- anatase TiO2 with 1 Be for Ti and 1 interstitial Be in 8 formula units, lowest arrangement found, stress-free, space group P1, the ideal anatase cell's axes a ≤ b: LDA (remark: the same calculation in r2SCAN+rVV10 missed its lab check; the cell is polar, so this may be a frozen ferroelectric's response) fraction of the c-axis ionic permittivity due to the soft mode 0.16